DFT (r2SCAN) predicts that Ir migration by the interstitial mechanism in Zr (space group P63/mmc) has an Ir magnetic moment at the saddle point of 0 μ_B, a defect relaxation volume in the saddle-point configuration of 19.1 Å3 and a shortest Ir-Zr interatomic distance at the saddle point of 2.48 Å.
DFT (r2SCAN) gives Ir interstitial migration in ZrB2 (space group P6/mmm, hexagonal) a magnetic moment of Ir in the lowest-energy state of 0 μ_B, a ΔV_rel (ground state) of 29.6 Å3, a shortest Ir–B interatomic distance in the most stable configuration of 2.05 Å and a shortest Ir–Zr interatomic distance in the most stable configuration of 2.65 Å.